Simulation summary

Compound, System, Method, Result
AlPO4 molecular sieve with the ATO structure at 8 bar and 360 K, CF4 as the sole adsorbate, r2SCAN-D4, heat of adsorption 33.4 kJ/mol
"CAN-SiO2 (480 K, 6 bar)", SF6 as the sole adsorbate, the DFT code (rVV10), heat of adsorption 63.3 kJ/mol; intracrystal diffusional barrier 0.787 RT